Relaxed structures from a DFT study of these cases:
- an In dangling bond (backed by two P and one O) with added F near the interface of HfO2 on In-terminated InP(001)
- an In dangling bond (backed by two P and one O) near the interface of HfO2 on In-terminated InP(001)

They can include metastable forms and reference structures, such as a clean host or a free molecule. Learned potentials proposed many of the starting structures, and made any amorphous part.

A periodic cell (FHHf40In48O91P40), relaxed in HSE06:
221
Lattice="11.8136 0 0 0 11.8136 0 -0.8021 0.7051 27.9106" pbc="T T T"
O 1.322 1.615 0.233
In 9.143 5.578 0.163
In 11.691 8.878 0.311
In 5.294 9.336 0.255
In 8.782 0.407 0.701
In 11.647 3.229 0.789
F 10.029 10.511 1.129
In 2.76 0.173 1.158
P 7.178 4.521 1.522
P 10.109 7.418 1.644
P 4.082 7.58 1.616
P 1.44 4.898 1.713
P 7.056 10.591 1.653
P 4.352 1.939 1.859
P 1.147 10.363 2.021
P 10.134 1.841 2.211
In 5.715 6.118 3.003
In 8.627 9.066 2.997
In 11.618 6.096 3.246
In 5.708 0.232 3.271
In 2.719 3.358 3.272
In 2.756 8.936 3.348
In 11.549 0.13 3.434
In 8.473 3.297 3.39
P 7.143 7.592 4.565
P 1.295 1.723 4.704
P 4.275 4.754 4.693
P 9.995 10.441 4.721
P 4.2 10.549 4.719
P 7.112 1.688 4.806
P 10.074 4.706 4.768
P 1.21 7.558 4.799
In 5.687 9.023 6.135
In 2.711 0.22 6.199
In 8.604 0.159 6.212
In 11.549 3.141 6.172
In 5.621 3.204 6.209
In 2.735 6.113 6.221
In 8.559 6.174 6.179
In 11.527 9.056 6.218
P 1.204 4.638 7.64
P 10.095 1.636 7.666
P 4.154 1.719 7.671
P 7.112 4.66 7.681
P 4.185 7.612 7.682
P 10.052 7.59 7.683
P 7.133 10.484 7.663
P 1.201 10.558 7.662
In 8.596 3.13 9.103
In 2.648 3.182 9.132
In 11.535 6.103 9.128
In 2.651 9.06 9.143
In 5.644 12.003 9.058
In 5.617 6.11 9.178
In 8.602 9.035 9.184
In 11.541 11.982 9.198
P 4.158 10.573 10.543
P 7.116 1.621 10.56
P 1.184 1.726 10.622
P 10.065 4.604 10.573
P 4.056 4.681 10.645
P 1.155 7.591 10.634
P 7.128 7.553 10.649
P 10.116 10.435 10.692
In 5.559 3.097 11.936
In 5.611 9.088 12.004
In 8.571 11.917 12.043
In 2.694 12.052 12.005
In -0.231 3.257 12.114
In 8.595 6.012 12.099
In 2.538 6.135 12.196
In -0.308 8.913 12.295
P 10.021 1.69 13.42
P 7.001 4.522 13.426
P 4.121 7.717 13.514
P 1.322 10.555 13.494
P 4.177 1.664 13.557
P 7.065 10.489 13.552
P 9.999 7.332 13.733
P 0.98 4.783 13.751
In 2.85 3.441 14.729
In 11.359 11.86 14.697
In 8.317 2.89 14.826
In 5.612 6.126 14.775
In 8.407 8.88 14.991
In 5.778 12.105 15.022
In 2.984 9.397 15.052
O 10.185 10.182 15.166
O 3.986 5.082 15.603
In 10.987 6.009 15.79
O 7.191 1.51 15.912
O 9.471 4.309 15.881
O 7.064 7.164 15.88
O 4.469 10.661 15.989
H 2.173 8.928 16.489
O -0.423 7.933 16.741
O 2.5 3.074 16.777
O -0.227 11.831 16.756
Hf 10.696 9.864 17.05
O 0.915 5.638 17.134
O 8.592 9.051 17.141
Hf 3.077 5.101 17.419
O 5.03 1.161 17.629
O 6.963 3.624 17.708
Hf 8.894 4.089 17.78
O 6.786 11.248 17.78
O 9.077 2.05 17.906
O 10.232 5.749 17.916
O 2.958 7.101 17.858
Hf 7.156 7.414 17.862
Hf 4.807 10.865 17.936
O -0.06 2.808 17.976
Hf 7.067 1.526 18.143
Hf 3.359 2.021 18.244
Hf 0.943 7.544 18.24
O 5.781 8.82 18.242
O 0.585 9.542 18.322
O 9.724 11.125 18.311
Hf 10.888 1.078 18.387
O 4.353 3.868 18.354
O 5.453 6.332 18.401
O 2.902 11.787 18.418
Hf 0.035 4.542 18.807
O 7.818 5.606 18.923
Hf 8.072 10.191 19.023
O 2.004 4.839 19.21
Hf 5.95 4.563 19.445
Hf 4.212 7.674 19.42
O 8.471 7.982 19.386
O 3.956 9.783 19.531
O 9.891 4.146 19.599
O 0.408 11.883 19.618
Hf 1.84 10.439 19.677
O 6.268 2.586 19.849
O -0.252 6.851 19.879
O 7.681 12.274 19.889
Hf 9.476 6.324 20.004
O 2.107 8.188 19.953
O 3.042 2.469 20.161
O 10.367 1.489 20.52
O 4.106 5.609 20.522
O 6.768 9.815 20.625
O 9.462 10.142 20.604
O 4.969 12.111 20.696
O 0.269 4.059 20.797
Hf 2.277 4.294 21.172
Hf 10.922 11.467 21.262
Hf 6.722 1.393 21.404
O 4.821 7.995 21.373
O 0.513 9.891 21.35
Hf 4.942 10.215 21.434
Hf 10.204 3.29 21.472
O 6.454 4.99 21.486
O 2.797 11.088 21.5
O 9.258 5.205 21.719
Hf 0.96 7.792 21.733
Hf 3.341 1.256 21.772
O 8.207 2.73 22.067
Hf 8.183 9.886 22.122
O 1.93 2.672 22.324
Hf 4.975 6.129 22.33
O 1.792 5.973 22.369
O 4.965 2.097 22.539
O 8.194 7.965 22.498
O 6.694 11.393 22.614
O 0.399 12.257 22.63
O 9.646 11.194 22.847
O -0.474 7.712 22.973
O 2.27 8.755 22.986
O 3.878 4.527 23.094
Hf 7.819 4.59 23.167
O 11.136 3.377 23.274
Hf 1.592 10.676 23.272
O 4.596 10.168 23.419
O 2.705 0.755 23.763
O 6.491 6.06 23.848
Hf 0.709 2.05 23.924
O 4.003 6.8 24.122
O 6.506 3.271 24.324
O 9.05 5.908 24.304
O 8.016 9.821 24.254
O -0.085 10.009 24.319
Hf 4.565 3.002 24.405
Hf 2.183 5.672 24.417
Hf 8.029 7.725 24.477
Hf 6.225 10.849 24.615
O 8.897 3.41 24.662
O 2.098 3.592 24.682
O 10.798 0.894 24.777
O 0.142 5.892 24.835
O 5.979 8.468 24.787
Hf 3.699 8.797 24.79
Hf 9.851 10.776 24.823
O 5.222 0.903 24.959
Hf -0.136 8.036 24.95
O 2.432 10.369 25.122
Hf 10.393 4.644 25.182
O 1.936 7.593 25.282
O 7.901 11.975 25.309
O 9.763 8.547 25.386
Hf 7.715 2.102 25.598
Hf 5.473 6.55 25.704
Hf 3.38 12.088 25.773
O 1.389 1.208 25.914
O -0.149 3.193 25.898
O 4.923 4.627 25.963
O 4.798 10.42 26.098
O 3.671 2.39 26.368
O 7.331 6.85 26.389
O 4.141 7.748 26.632
Hf -0.661 1.169 26.67
Hf 1.808 3.261 26.662
O 2.185 5.222 26.697
O 10.614 11.042 26.759
O 9.282 1.837 27.011
O 0.211 8.24 27.097
O 9.818 5.028 27.159
O 6.697 2.35 27.305
In 1.997 7.179 27.515
In 5.083 3.537 27.815
O 3.148 11.631 27.751

A periodic cell (FHHf40In48O91P40), relaxed in HSE06:
221
Lattice="11.8136 0 0 0 11.8136 0 -0.8021 0.7051 27.9106" pbc="T T T"
In 9.165 5.63 0.147
O 1.314 1.656 0.282
In 0.04 8.853 0.292
In 5.409 9.411 0.284
In 8.844 0.675 0.685
In 11.691 3.316 0.805
F 10.982 11.601 0.792
In 2.766 0.183 1.158
P 7.194 4.568 1.508
P 10.146 7.514 1.622
P 4.171 7.626 1.596
P 7.286 10.652 1.61
P 1.502 4.966 1.728
P 4.377 1.945 1.861
P 1.237 10.313 2.074
P 10.151 2.02 2.293
In 5.749 6.146 2.99
In 8.649 9.045 3.103
In 5.83 0.274 3.224
In 11.667 6.181 3.239
In 2.765 3.393 3.275
In 11.59 0.187 3.353
In 8.467 3.436 3.437
In 2.878 8.941 3.372
P 7.156 7.599 4.599
P 1.331 1.753 4.683
P 4.318 4.79 4.696
P 10.06 10.5 4.702
P 4.304 10.603 4.695
P 7.159 1.746 4.809
P 10.126 4.801 4.786
P 1.279 7.601 4.809
In 8.651 0.204 6.202
In 2.769 0.257 6.168
In 5.652 3.237 6.218
In 11.586 3.181 6.154
In 2.773 6.134 6.233
In 8.611 6.225 6.225
In 5.727 9.071 6.161
In 11.588 9.108 6.209
P 1.236 4.662 7.643
P 4.188 1.748 7.673
P 10.138 1.675 7.659
P 7.149 4.692 7.688
P 4.221 7.644 7.687
P 10.107 7.655 7.693
P 7.188 10.527 7.667
P 1.259 10.603 7.652
In 2.676 3.203 9.137
In 8.63 3.154 9.106
In -0.245 6.134 9.13
In 2.683 9.088 9.147
In 5.677 12.03 9.061
In 5.649 6.138 9.185
In 8.641 9.075 9.2
In -0.233 12.013 9.19
P 4.19 10.597 10.546
P 7.148 1.646 10.562
P 1.213 1.749 10.626
P 10.094 4.631 10.573
P 4.086 4.703 10.644
P 1.185 7.618 10.637
P 7.16 7.581 10.65
P 10.155 10.472 10.699
In 5.582 3.114 11.938
In 5.634 9.105 12.01
In 2.716 12.068 12.009
In -0.211 3.275 12.117
In 8.614 6.028 12.102
In 8.595 11.938 12.052
In 2.562 6.15 12.197
In -0.287 8.931 12.303
P 10.042 1.709 13.43
P 7.017 4.538 13.43
P 4.141 7.729 13.514
P 1.339 10.575 13.499
P 4.2 1.676 13.557
P 7.084 10.505 13.556
P 1.002 4.798 13.749
P 10.017 7.344 13.736
In 2.863 3.444 14.73
In 11.37 11.869 14.709
In 8.323 2.896 14.829
In 5.613 6.127 14.786
In 8.415 8.884 14.993
In 5.781 12.105 15.035
In 2.99 9.4 15.054
O 10.196 10.187 15.167
O 3.987 5.085 15.614
In 10.979 6.01 15.8
O 7.195 1.516 15.911
O 9.472 4.315 15.889
O 7.072 7.165 15.879
O 4.47 10.661 15.993
H 2.17 8.914 16.48
O -0.432 7.931 16.744
O 2.495 3.065 16.772
O -0.225 11.832 16.767
O 0.902 5.63 17.142
O 8.592 9.053 17.14
Hf 10.694 9.866 17.055
Hf 3.061 5.092 17.426
O 5.021 1.159 17.624
O 6.955 3.623 17.707
Hf 8.885 4.088 17.787
O 6.78 11.248 17.772
O 9.069 2.049 17.911
O 10.22 5.748 17.93
O 2.946 7.091 17.861
Hf 7.15 7.411 17.864
Hf 4.801 10.862 17.944
O -0.065 2.804 17.984
Hf 7.059 1.525 18.142
Hf 3.348 2.013 18.246
Hf 0.932 7.537 18.244
O 5.778 8.819 18.241
O 0.58 9.537 18.323
O 9.716 11.126 18.311
Hf 10.881 1.076 18.398
O 4.339 3.86 18.356
O 5.447 6.328 18.392
O 2.895 11.779 18.419
Hf 0.021 4.537 18.819
O 7.808 5.602 18.929
Hf 8.062 10.188 19.02
O 1.99 4.815 19.218
Hf 5.937 4.559 19.439
Hf 4.204 7.664 19.421
O 8.464 7.978 19.383
O 3.946 9.774 19.534
O 9.877 4.135 19.604
O 0.405 11.877 19.626
Hf 1.832 10.429 19.682
O 6.247 2.578 19.842
O -0.257 6.843 19.884
O 7.665 12.267 19.887
Hf 9.464 6.32 20.012
O 2.1 8.179 19.951
O 3.024 2.456 20.167
O 10.358 1.476 20.523
O 4.091 5.617 20.506
O 6.758 9.807 20.621
O 9.452 10.133 20.597
O 4.945 12.096 20.684
O 0.245 4.051 20.811
Hf 2.249 4.263 21.186
O 0.5 9.873 21.348
Hf 10.913 11.449 21.265
Hf 6.692 1.38 21.394
O 4.814 7.989 21.375
Hf 4.933 10.21 21.439
Hf 10.184 3.27 21.48
O 6.427 4.978 21.473
O 2.776 11.073 21.511
O 9.24 5.19 21.717
Hf 0.953 7.776 21.726
Hf 3.295 1.239 21.778
O 8.179 2.713 22.05
Hf 8.174 9.875 22.117
O 1.884 2.638 22.332
Hf 4.948 6.118 22.316
O 1.774 5.958 22.364
O 4.924 2.066 22.537
O 8.201 7.951 22.483
O 6.671 11.372 22.609
O 0.373 12.225 22.658
O 9.629 11.189 22.838
O -0.487 7.672 22.957
O 2.268 8.743 22.979
O 3.831 4.507 23.071
Hf 7.794 4.582 23.15
O 11.1 3.329 23.294
Hf 1.576 10.65 23.291
O 4.569 10.172 23.424
O 2.673 0.749 23.798
O 6.478 6.064 23.829
Hf 0.655 1.996 23.981
O 3.99 6.776 24.104
O 6.439 3.29 24.28
O 9.037 5.883 24.301
O 8.013 9.798 24.251
O -0.097 9.955 24.303
Hf 4.506 2.978 24.388
Hf 2.163 5.636 24.406
Hf 8.027 7.701 24.462
O 8.833 3.4 24.618
Hf 6.22 10.822 24.615
O 2.064 3.553 24.683
O 0.116 5.834 24.824
O 5.954 8.464 24.778
Hf 3.683 8.774 24.774
Hf 9.857 10.758 24.819
O 10.788 0.838 24.852
Hf -0.161 7.975 24.931
O 5.224 0.906 24.973
O 2.424 10.346 25.143
Hf 10.359 4.588 25.177
O 1.919 7.552 25.241
O 7.874 11.96 25.297
O 9.753 8.48 25.381
Hf 7.622 2.09 25.537
Hf 5.464 6.535 25.68
Hf 3.371 12.073 25.795
O -0.182 3.142 25.918
O 4.884 4.625 25.946
O 1.359 1.162 26.005
O 4.805 10.414 26.111
O 3.648 2.378 26.364
O 7.316 6.844 26.379
O 4.111 7.705 26.61
Hf 1.777 3.228 26.668
O 2.172 5.19 26.702
O 10.6 10.937 26.728
Hf -0.753 1.142 26.805
O 9.206 1.961 26.891
O 0.263 8.181 27.087
O 9.833 5.06 27.162
O 6.656 2.399 27.283
In 2.065 7.159 27.492
In 5.039 3.569 27.798
O 3.217 11.656 27.793

A periodic cell (FH2Hf40In48O91P40, charge -1), relaxed in r2SCAN:
222
Lattice="11.8136 0 0 0 11.8136 0 -0.8021 0.7051 27.9106" pbc="T T T"
H 9.418 10.469 0.01
O 1.329 1.621 0.219
In 9.139 5.6 0.172
In 11.686 8.826 0.236
In 5.273 9.278 0.256
In 8.702 0.138 0.59
In 11.518 3.117 0.743
In 2.723 0.136 1.15
P 7.143 4.511 1.477
P 1.324 4.836 1.631
P 10.026 7.513 1.62
P 4.005 7.558 1.63
P 4.3 1.925 1.848
P 6.91 10.541 1.791
P 1.029 10.366 1.987
P 9.992 1.663 2.107
In 5.645 6.078 3.002
In 8.443 8.982 3.131
In 2.606 3.326 3.237
In 11.553 6.098 3.173
In 5.58 0.22 3.345
In 8.408 3.197 3.317
In 2.639 8.922 3.342
In 11.493 0.162 3.481
P 10.003 4.669 4.619
P 7.062 7.468 4.643
P 1.204 1.743 4.743
P 4.189 4.709 4.654
P 9.932 10.41 4.7
P 7.044 1.671 4.826
P 1.125 7.517 4.793
P 4.075 10.513 4.754
In 5.607 8.984 6.142
In 2.608 0.21 6.225
In 5.524 3.182 6.211
In 11.395 3.217 6.245
In 2.702 6.096 6.209
In 11.465 9.047 6.221
In 8.538 11.921 6.216
In 8.592 6.017 6.272
P 1.227 4.614 7.638
F 9.998 4.57 7.641
P 10.043 1.534 7.669
P 4.091 1.68 7.686
P 6.961 4.632 7.709
P 4.113 7.598 7.702
P 9.987 7.624 7.688
P 1.139 10.526 7.689
P 7.053 10.453 7.665
In 8.632 3.192 9.028
In 11.41 6 9.054
In 5.611 12.001 9.08
In 2.621 3.164 9.157
In 5.53 6.099 9.213
In 2.579 9.026 9.178
In 8.539 9.034 9.2
In 11.485 11.943 9.228
P 7.107 1.636 10.542
P 4.115 10.556 10.55
P 1.138 1.712 10.645
P 1.075 7.53 10.621
P 10.019 4.587 10.664
P 4.005 4.659 10.706
P 7.075 7.537 10.673
P 10.059 10.416 10.732
In 5.547 3.069 11.949
In 5.572 9.091 12.027
In 2.668 12.042 12.018
In 8.558 6.014 12.139
In 8.516 11.928 12.051
In -0.262 3.25 12.156
In 2.482 6.143 12.219
In -0.331 8.886 12.291
P 9.995 1.676 13.442
P 6.971 4.509 13.458
P 4.087 7.714 13.548
P 1.308 10.528 13.508
P 4.152 1.648 13.59
P 7.027 10.495 13.581
P 0.948 4.776 13.803
P 9.978 7.338 13.755
In 2.833 3.439 14.748
In 11.363 11.864 14.695
In 8.315 2.899 14.849
In 5.611 6.139 14.788
In 8.399 8.896 14.997
In 2.962 9.391 15.094
In 5.762 12.116 15.07
O 10.173 10.2 15.186
O 3.989 5.075 15.608
In 11.023 6.005 15.774
O 7.224 1.49 15.941
O 9.499 4.317 15.887
O 7.084 7.177 15.886
O 4.472 10.63 16.033
H 2.138 8.952 16.541
O -0.39 7.946 16.734
O 2.512 3.085 16.808
O -0.184 11.826 16.765
O 0.961 5.656 17.141
Hf 10.712 9.865 17.056
O 8.617 9.049 17.163
Hf 3.136 5.119 17.438
O 5.065 1.165 17.608
O 7 3.629 17.695
Hf 8.933 4.093 17.784
O 6.822 11.245 17.791
O 9.114 2.05 17.912
O 10.264 5.766 17.918
O 3.005 7.125 17.851
Hf 7.193 7.407 17.867
O -0.037 2.826 17.963
Hf 4.84 10.869 17.963
Hf 7.108 1.525 18.148
Hf 3.395 2.023 18.244
Hf 0.985 7.559 18.227
O 5.826 8.812 18.272
O 9.755 11.136 18.327
Hf 10.932 1.083 18.381
O 4.4 3.861 18.356
O 5.471 6.316 18.361
O 0.588 9.553 18.352
O 2.93 11.791 18.423
Hf 0.077 4.558 18.802
O 7.849 5.61 18.932
Hf 8.108 10.183 19.03
O 2.049 4.857 19.216
Hf 5.992 4.57 19.442
Hf 4.253 7.673 19.423
O 8.507 7.985 19.403
O 3.987 9.783 19.538
O 9.931 4.156 19.603
O 0.457 11.908 19.619
Hf 1.873 10.445 19.678
O 6.302 2.593 19.843
O -0.205 6.862 19.879
O 7.728 12.276 19.901
Hf 9.526 6.337 20.004
O 2.149 8.19 19.952
O 3.085 2.481 20.159
O 10.4 1.499 20.514
O 4.156 5.63 20.508
O 6.801 9.82 20.629
O 9.502 10.133 20.614
O 5.005 12.116 20.663
O 0.316 4.065 20.789
Hf 2.322 4.307 21.172
O 0.546 9.899 21.346
Hf 10.958 11.479 21.256
Hf 6.77 1.411 21.406
O 4.855 8.01 21.386
Hf 4.977 10.227 21.436
Hf 10.246 3.294 21.472
O 6.499 5.005 21.478
O 2.836 11.093 21.496
O 9.311 5.232 21.725
Hf 0.992 7.796 21.716
Hf 3.387 1.263 21.765
O 8.244 2.75 22.04
Hf 8.211 9.905 22.127
O 1.981 2.681 22.319
Hf 5.018 6.141 22.331
O 1.826 5.984 22.363
O 5.014 2.105 22.529
O 8.21 7.985 22.506
O 6.715 11.411 22.605
O 0.439 12.269 22.615
O 9.675 11.224 22.841
O -0.47 7.722 22.937
O 2.299 8.758 22.983
O 3.924 4.533 23.066
O -0.598 3.389 23.241
Hf 7.869 4.629 23.154
Hf 1.631 10.689 23.265
O 4.622 10.196 23.422
O 2.736 0.752 23.754
O 6.526 6.071 23.85
Hf 0.765 2.069 23.915
O 4.033 6.804 24.127
O 6.568 3.284 24.329
O 9.097 5.961 24.308
O 8.042 9.856 24.272
O -0.056 10.026 24.302
Hf 4.62 3.009 24.411
Hf 2.227 5.67 24.412
Hf 8.049 7.757 24.491
O 8.979 3.454 24.561
Hf 6.249 10.899 24.615
O 10.849 0.915 24.745
O 2.194 3.589 24.686
O 0.186 5.903 24.803
O 5.995 8.474 24.768
Hf 3.737 8.808 24.788
Hf 9.884 10.811 24.813
O 5.222 0.912 24.93
Hf -0.111 8.044 24.908
O 2.457 10.371 25.125
Hf 10.43 4.679 25.186
O 7.963 12.062 25.23
O 1.966 7.606 25.282
O 9.801 8.581 25.391
Hf 7.839 2.167 25.602
Hf 5.498 6.552 25.712
Hf 3.403 12.092 25.779
O 1.436 1.226 25.912
O -0.065 3.238 25.856
O 4.971 4.619 25.94
O 4.839 10.441 26.103
O 3.721 2.386 26.392
O 7.352 6.877 26.38
Hf -0.613 1.208 26.644
O 4.183 7.778 26.646
Hf 1.854 3.272 26.681
O 2.243 5.232 26.67
O 10.666 11.083 26.761
O 9.421 2.05 26.939
O 9.796 5.056 27.123
O 0.205 8.205 27.061
O 6.734 2.261 27.285
In 2 7.165 27.515
O 3.13 11.595 27.745
In 5.122 3.48 27.809

A periodic cell (FH2Hf40In48O91P40, charge +1), relaxed in r2SCAN:
222
Lattice="11.8136 0 0 0 11.8136 0 -0.8021 0.7051 27.9106" pbc="T T T"
In 9.14 5.588 0.141
O 1.321 1.613 0.227
In 11.648 8.837 0.231
In 5.249 9.242 0.207
H 9.716 10.502 0.448
In 8.799 0.202 0.591
In 11.555 3.155 0.706
In 2.72 0.13 1.126
P 7.143 4.511 1.479
P 10.028 7.479 1.632
P 3.95 7.565 1.604
P 1.326 4.862 1.669
P 6.922 10.57 1.669
P 4.291 1.929 1.833
P 1.025 10.367 1.982
P 10.018 1.776 2.122
In 5.569 6.052 2.9
In 8.45 9.033 3.01
In 2.629 3.338 3.223
In 11.533 6.084 3.205
In 5.6 0.213 3.265
In 8.414 3.248 3.342
In 2.625 8.925 3.33
In 11.492 0.2 3.409
P 6.921 7.573 4.47
P 9.901 10.477 4.63
P 1.227 1.738 4.723
P 4.193 4.721 4.67
P 4.073 10.538 4.713
P 7.035 1.674 4.785
P 9.988 4.701 4.754
P 1.119 7.515 4.81
In 8.298 6.125 6.004
In 5.572 9.03 6.118
In 11.491 9.158 6.096
In 2.628 0.21 6.21
In 8.543 0.167 6.18
In 11.464 3.145 6.187
In 5.558 3.186 6.191
In 2.702 6.105 6.219
P 9.674 7.839 7.35
P 1.265 4.525 7.649
P 7.093 10.456 7.629
P 10.052 1.6 7.668
P 4.152 1.652 7.665
P 7.055 4.638 7.687
P 4.15 7.581 7.696
P 1.138 10.532 7.681
F 10.609 6.587 7.997
In 8.569 3.103 9.092
In 2.639 9.048 9.137
In 5.642 11.97 9.071
In 2.703 3.077 9.168
In 5.576 6.081 9.207
In 11.502 11.966 9.228
In 8.495 9.069 9.266
In 0.134 5.699 9.553
P 7.103 1.603 10.576
P 10.036 4.518 10.648
P 4.15 10.543 10.554
P 1.169 1.69 10.655
P 4.033 4.652 10.69
P 7.091 7.512 10.691
P 1.201 7.614 10.731
P 10.094 10.409 10.726
In 5.55 3.068 11.981
In 2.7 12.022 12.034
In 8.597 6.004 12.148
In 5.594 9.079 12.058
In 8.548 11.9 12.087
In -0.24 3.183 12.205
In 2.586 6.131 12.311
In -0.345 8.908 12.377
P 10.006 1.651 13.473
P 7.005 4.5 13.452
P 1.337 10.523 13.522
P 4.17 1.633 13.6
P 4.148 7.709 13.606
P 7.04 10.491 13.599
P 0.967 4.766 13.792
P 9.993 7.319 13.769
In -0.421 11.852 14.723
In 2.842 3.419 14.764
In 5.65 6.101 14.841
In 8.332 2.898 14.876
In 8.408 8.886 15.02
In 2.975 9.379 15.13
In 5.768 12.108 15.112
O 10.204 10.173 15.173
O 3.994 5.06 15.607
In 11.011 6.004 15.819
O 7.236 1.491 15.938
O 9.504 4.324 15.897
O 7.124 7.158 15.898
O 4.475 10.623 16.04
H 2.113 8.959 16.551
O -0.395 7.941 16.738
O 2.5 3.079 16.808
O -0.174 11.821 16.777
O 0.948 5.648 17.141
Hf 10.717 9.865 17.068
O 8.621 9.052 17.164
Hf 3.123 5.117 17.444
O 5.059 1.167 17.587
O 6.992 3.639 17.686
Hf 8.921 4.102 17.801
O 2.994 7.123 17.846
O 6.816 11.253 17.778
O 9.105 2.061 17.914
O 10.251 5.772 17.934
Hf 7.193 7.407 17.887
O -0.048 2.832 17.966
Hf 4.837 10.869 17.978
Hf 7.102 1.533 18.151
Hf 3.39 2.019 18.244
Hf 0.975 7.55 18.243
O 5.824 8.816 18.27
O 9.745 11.147 18.313
Hf 10.924 1.091 18.392
O 4.387 3.862 18.356
O 5.465 6.317 18.353
O 0.579 9.544 18.358
O 2.928 11.79 18.424
Hf 0.064 4.557 18.818
O 7.838 5.611 18.958
Hf 8.102 10.194 19.023
O 2.036 4.871 19.221
Hf 4.245 7.67 19.423
O 8.501 7.991 19.407
Hf 5.975 4.574 19.451
O 3.977 9.779 19.539
O 9.919 4.159 19.618
O 0.449 11.906 19.619
Hf 1.865 10.445 19.682
O 6.296 2.596 19.838
O -0.217 6.859 19.894
O 7.72 12.279 19.893
Hf 9.51 6.342 20.034
O 2.141 8.184 19.954
O 3.072 2.485 20.157
O 10.393 1.502 20.513
O 4.154 5.633 20.502
O 6.793 9.827 20.619
O 9.499 10.139 20.601
O 4.995 12.115 20.646
O 0.307 4.058 20.8
Hf 2.314 4.307 21.177
O 0.538 9.9 21.347
Hf 10.95 11.481 21.257
Hf 6.759 1.407 21.402
O 4.849 8.011 21.385
Hf 4.967 10.228 21.431
Hf 10.234 3.294 21.482
O 6.483 4.998 21.488
O 2.826 11.094 21.494
O 9.297 5.221 21.742
Hf 0.974 7.796 21.715
Hf 3.374 1.263 21.757
O 8.232 2.74 22.049
Hf 8.205 9.899 22.11
O 1.971 2.682 22.322
Hf 5.006 6.145 22.332
O 1.815 5.987 22.363
O 5.002 2.102 22.521
O 8.212 7.974 22.484
O 6.706 11.411 22.601
O 0.432 12.274 22.616
O 9.656 11.235 22.833
O -0.49 7.717 22.933
O 2.286 8.756 22.985
O 3.905 4.536 23.061
Hf 7.845 4.617 23.162
O -0.617 3.407 23.269
Hf 1.62 10.688 23.262
O 4.601 10.204 23.412
O 2.736 0.763 23.756
Hf 0.756 2.065 23.915
O 6.511 6.077 23.852
O 4.019 6.807 24.13
O 8.035 9.847 24.244
O 6.538 3.288 24.328
O 9.076 5.949 24.308
O -0.071 10.022 24.288
Hf 4.595 3.005 24.394
Hf 2.211 5.675 24.404
Hf 8.038 7.75 24.469
O 8.946 3.433 24.586
Hf 6.244 10.881 24.605
O 10.83 0.923 24.74
O 2.17 3.597 24.689
O 0.177 5.905 24.797
O 5.985 8.486 24.756
Hf 3.719 8.817 24.771
Hf 9.87 10.803 24.8
O 5.236 0.918 24.934
Hf -0.133 8.044 24.902
Hf 10.426 4.663 25.146
O 2.44 10.376 25.122
O 1.95 7.61 25.286
O 7.947 12.012 25.298
O 9.781 8.579 25.383
Hf 7.788 2.14 25.59
Hf 5.482 6.565 25.708
Hf 3.402 12.094 25.765
O 1.422 1.228 25.905
O -0.093 3.24 25.891
O 4.95 4.635 25.947
O 4.82 10.441 26.079
O 3.71 2.386 26.385
O 7.335 6.891 26.378
Hf -0.627 1.198 26.634
Hf 1.842 3.273 26.678
O 2.215 5.232 26.696
O 4.175 7.806 26.651
O 10.659 11.072 26.738
O 9.377 1.988 26.955
O 9.799 5.055 27.108
O 0.166 8.205 27.061
O 6.738 2.28 27.296
In 1.969 7.181 27.485
O 3.121 11.585 27.732
In 5.113 3.482 27.788
